{"formula": "tetragonal ZnPd₄Pt₄", "sg": "I4/mmm", "xc": "HLE17", "calculated Eg [eV]": 0.00}
{"formula": "tetragonal AlCuMg₂ (1 1 0) surface", "sg": "P4mm", "case": "4.2 Å film", "xc": "HSE06 hybrid DFT", "calculated Eg [eV]": 0.00}
{"formula": "monoclinic Cd₂Ag₃CuGe₂S₄Se₄", "sg": "C2", "xc": "HSE06 hybrid DFT", "calculated Eg [eV]": 1.18}
{"formula": "monoclinic AgLaCaTe₃", "sg": "P2₁/m", "xc": "HSE06 hybrid DFT", "calculated Eg [eV]": 1.35}
{"formula": "Hf3Si2", "sg": "P4/mbm", "case": "(100) surface, 7.0 Å film", "xc": "HSE06 hybrid DFT", "calculated Eg [eV]": 0.00}
{"formula": "orthorhombic MgBaO₂", "sg": "Pnma", "xc": "HISS+SOC", "calculated Eg [eV]": 5.47}
{"formula": "trigonal IrNaRb₂Br₆", "sg": "P-3m1", "xc": "vdW-DF", "calculated Eg [eV]": 1.82}
{"formula": "ZrRh6Al", "sg": "P4/mmm", "xc": "DFT (PBEsol)", "calculated Eg [eV]": 0.00}
{"formula": "Au₇Pd₅", "case": "(100)-oriented film, about 13 Å thick ({10-12} on the underlying hexagonal axes), with Ni for the outermost Au", "xc": "HISS", "calculated Eg [eV]": 0.00}
{"formula": "orthorhombic LaO₃", "sg": "Cmcm", "xc": "HISS", "remark": "doubtful", "calculated Eg [eV]": 0.33}
{"formula": "monoclinic Ca₂C₂At", "sg": "C2/c", "xc": "HSE06 hybrid DFT", "calculated Eg [eV]": 0.00}
{"formula": "Au2CuSn3", "sg": "P6322", "case": "(11-20) surface, 3.7 Å film", "xc": "HISS", "calculated Eg [eV]": 0.00}